Calculated properties

r2SCAN meta-GGA gives NaSbSe2 (space group P21/c) a volume per atom of 28.2 Å^3/atom.
r2SCAN meta-GGA gives LiMnBO3 (space group P-6) a maximum magnetic moment on an individual atom of 4.08 Bohr magnetons, a saturation magnetization of 0.00 T and a min(E_non-FM) − EFM of -21 meV per magnetic atom.
r2SCAN meta-GGA predicts that EuSrSi₄ (space group I4̄m2) has a calculated density of 4.47 g/cm^3, an energy relative to the most stable decomposition products of 11 meV/atom, an energy of cohesion of 4.26 eV per atom and an electronic DOS g(EF) of 0.33 per eV per atom.
r2SCAN with spin-orbit coupling gives Zr₃Te₂S₂Cl₄ (space group P2) a r2SCAN spin splitting at the valence band maximum of 19 meV, a r2SCAN Rashba coefficient αR at the valence band maximum of 0.14 eV Å, a r2SCAN share of the spin texture along one axis near the VBM of 100 %, an overall single-axis fraction of the VBM spin texture (r2SCAN) of 100 % and a CBM spin splitting (r2SCAN) of 7 meV.